Simulation summary

Formula & Symmetry & Case & Functional & Remark & Highest phonon wavenumber at q = 0 (without LO–TO splitting) [cm^-1] \\
\hline
boron antimonide & - & freestanding sheet, in-plane ε$_{xx}$ = ε$_{yy}$ = -1% & SevenNet-0 (machine-learned potential) & without LO-TO splitting & 499 \\
wurtzite AlP & P63mc & -1% biaxial strain in the (0001) plane & PBE & without LO-TO splitting & 440 \\